Calculations on MgSr2BaSi2O8 [P-3m1, No. 164] with CAM-B3LYP yield a lowest zone-center optical phonon frequency (negative if imaginary) of 70.18 cm-1.

With HSE06 hybrid DFT, we obtain for InAuO2 [R-3m, No. 166] a lowest zone-center optical phonon frequency (negative if imaginary) of 98.60 cm-1.

With r2SCAN meta-GGA, we obtain for BiGa2PO8 [Cmmm, No. 65] a lowest zone-center optical phonon frequency (negative if imaginary) of 106.2 cm-1.

With r2SCAN meta-GGA, we obtain for YZr2Al [P4/mmm] a lowest zone-center optical phonon frequency (negative if imaginary) of 137.5 cm-1, an ab-plane electron-phonon resistivity at room temperature of 60.50 uOhm cm, a 300 K lattice-scattering resistivity along c of 40.45 uOhm cm, an electron-phonon coupling constant λ of 0.375 and a mean free path of electrons at room temperature of 5.078 nm.

Calculations on ScMgNO [P4/mmm, No. 123] (at 2.5 GPa) with r2SCAN meta-GGA yield a lowest zone-center optical phonon frequency (negative if imaginary) of 259.9 cm-1, an isotropic average of the lattice thermal conductivity tensor at room temperature of 29.71 W m-1 K-1, a κL perpendicular to c at room temperature of 30.03 W m-1 K-1, a c-axis lattice thermal conductivity at room temperature of 29.07 W m-1 K-1 and an average κL at room temperature (isotopically pure) of 30.49 W m-1 K-1.

Calculations on Ni3Au4 [I4/mmm, No. 139] with r2SCAN meta-GGA yield a lowest zone-center optical phonon frequency (negative if imaginary) of 41.21 cm-1.

Calculations on NaNbF6 [Fm-3m] (on the lattice of InNbF6) with SevenNet-0 (machine-learned potential) yield a lowest zone-center optical phonon frequency (negative if imaginary) of -49.93 cm-1.

Calculations on Hg4ZnSSeTe3 [Cm, No. 8] with PET-MAD-S 1.6+D3(BJ) (machine-learned potential) yield a lowest zone-center optical phonon frequency (negative if imaginary) of 15.38 cm-1.

With rVV10, we obtain for WNbSeTe3 [P3m1, No. 156] a lowest zone-center optical phonon frequency (negative if imaginary) of 20.28 cm-1.

With r2SCAN meta-GGA, we obtain for AlCoRu [Cmcm, No. 63] (-0.8% biaxial strain in the (001) plane) a lowest zone-center optical phonon frequency (negative if imaginary) of 52.42 cm-1.

Calculations on CsRbBr2 [R-3m, No. 166] with DFT (PBEsol) yield a lowest zone-center optical phonon frequency (negative if imaginary) of 53.35 cm-1, an average electronic part of the relative permittivity of 2.626, a mean long-wavelength refractive index of 1.621 and a Δn (ne − no) of 0.003.

With r2SCAN meta-GGA, we obtain for Pb3S2Se [I4/mmm, No. 139] (at 1 GPa) a lowest zone-center optical phonon frequency (negative if imaginary) of 22.69 cm-1.

Calculations on PdSe2Br6 [P-1, No. 2] (at 4 GPa) with optB88-vdW (remark: doubtful: it relaxed to a cell whose proportions differ from the given one's by over 8%) yield a lowest zone-center optical phonon frequency (negative if imaginary) of 40.00 cm-1.

With DFT (PBEsol), we obtain for SnGe2S6 [Fdd2, No. 43] a lowest zone-center optical phonon frequency (negative if imaginary) of 32.19 cm-1, an average electronic part of the relative permittivity of 4.817 and a mean long-wavelength refractive index of 2.195.

Calculations on indium(III) phosphide [P4/nmm, No. 129] with DFT-LDA yield a lowest zone-center optical phonon frequency (negative if imaginary) of 70.44 cm-1.

Calculations on cinnabar-type mercury oxide with HSE06+D3(BJ) yield a lowest zone-center optical phonon frequency (negative if imaginary) of 39.50 cm-1.

With DFT (PBEsol), we obtain for InFeBa2O6 [Fm-3m, No. 225] (remark: not the ground state) a lowest zone-center optical phonon frequency (negative if imaginary) of 90.14 cm-1.

With GFN1-xTB (tight binding), we obtain for HgCu2BrCl2I [P1, No. 1] (+1.6% biaxial strain in the (001) plane, other dimensions held) a lowest zone-center optical phonon frequency (negative if imaginary) of 47.90 cm-1.

With r2SCAN meta-GGA, we obtain for Al2GaP3 [P3m1, No. 156] (at 2 GPa) a lowest zone-center optical phonon frequency (negative if imaginary) of 85.91 cm-1, an isotropic average of the lattice thermal conductivity tensor at room temperature of 56.63 W m-1 K-1, a κL perpendicular to c at room temperature of 64.48 W m-1 K-1, a c-axis lattice thermal conductivity at room temperature of 40.93 W m-1 K-1 and an average κL at room temperature (isotopically pure) of 58.10 W m-1 K-1.

With MACE-MPA-0 (machine-learned potential), we obtain for CrB-type yttrium monosilicide (+3% biaxial strain in the (100) plane) a lowest zone-center optical phonon frequency (negative if imaginary) of 126.4 cm-1.

With DFT (PBEsol), we obtain for Mg3BN3 [P4/mmm] (at 15 GPa) a lowest zone-center optical phonon frequency (negative if imaginary) of 140.3 cm-1.

Calculations on SOI2 [P21/m] (on the lattice of SOBr2) with r2SCAN+D3(BJ) yield a lowest zone-center optical phonon frequency (negative if imaginary) of 29.96 cm-1.

Calculations on CaWO4 [I41/a] (+2% uniaxial strain along [001]) with r2SCAN meta-GGA yield a lowest zone-center optical phonon frequency (negative if imaginary) of 80.80 cm-1, an average electronic part of the relative permittivity of 3.570, a mean long-wavelength refractive index of 1.889 and a Δn (ne − no) of 0.013. Measurements on unstrained CaWO4 (I41/a) find an electronic permittivity of 3.5 (single crystal, along c) and a refractive index of 1.94 (at 420 nm). Measurements on unstrained CaWO4 (scheelite, I41/a) find a size of the birefringence of 0.017 (single crystal, natural gem mineral).

Calculations on Al2PdAgTa2 [C2/m, No. 12] (on the lattice of Ta2CuPdAl2) with EAM (force field) (remark: doubtful: it relaxed to a cell whose proportions differ from the given one's by over 8%) yield a lowest zone-center optical phonon frequency (negative if imaginary) of -79.17 cm-1.

With MACE-MPA-0 (machine-learned potential), we obtain for Mg2Ti3 [R-3m, No. 166] (-2.4% biaxial strain in the (0001) plane) a lowest zone-center optical phonon frequency (negative if imaginary) of 125.2 cm-1.

With r2SCAN meta-GGA, we obtain for AlNi6Zr [P4/mmm, No. 123] (+1.5% biaxial strain in the (110) plane) a lowest zone-center optical phonon frequency (negative if imaginary) of 135.3 cm-1.

With PET-OMAD-S (machine-learned potential), we obtain for Zn6CdTe7 [R3m, No. 160] a lowest zone-center optical phonon frequency (negative if imaginary) of 21.65 cm-1, an isotropic average of the lattice thermal conductivity tensor at room temperature of 6.993 W m-1 K-1, a κL perpendicular to c at room temperature of 7.546 W m-1 K-1, a c-axis lattice thermal conductivity at room temperature of 5.888 W m-1 K-1 and an average κL at room temperature (isotopically pure) of 7.188 W m-1 K-1.

Calculations on FeMn2Ge [F-43m, No. 216] with r2SCAN meta-GGA yield a lowest zone-center optical phonon frequency (negative if imaginary) of 181.6 cm-1.

With GFN1-xTB (tight binding), we obtain for Ga2AlAs3 [C222] a lowest zone-center optical phonon frequency (negative if imaginary) of 56.68 cm-1.

Calculations on B20 RuGe [P2_13, No. 198] with DFT (PBEsol) yield a lowest zone-center optical phonon frequency (negative if imaginary) of 118.7 cm-1, an isotropic average of the lattice thermal conductivity tensor at room temperature of 8.006 W m-1 K-1 and an average κL at room temperature (isotopically pure) of 8.296 W m-1 K-1.

Calculations on SnCoLa3 [Pm-3m, No. 221] (+1.6% biaxial strain in the (111) plane) with r2SCAN meta-GGA yield a lowest zone-center optical phonon frequency (negative if imaginary) of 57.99 cm-1.

With r2SCAN meta-GGA, we obtain for InPtZr [P-62m, No. 189] a lowest zone-center optical phonon frequency (negative if imaginary) of 66.98 cm-1.